First-principles data

CsBaP [P4/nmm], element: Ba by r2SCAN+rVV10, harmonic → r2SCAN+vdW frequency of the lowest optical mode at Γ (imaginary modes shown as negative) 26 cm⁻¹, maximum Γ-point phonon frequency ω$_{max}$ (r²SCAN, no non-analytic term correction) 207 cm⁻¹, lowest r2SCAN vibrational frequency among modes that double the unit cell (negative for an imaginary mode) -5 cm⁻¹, highest r2SCAN phonon frequency 232 cm⁻¹